GGA-PBEsol run on KAlTe2 (No. 140) finished: mean atomic volume = 31.2 Å³/atom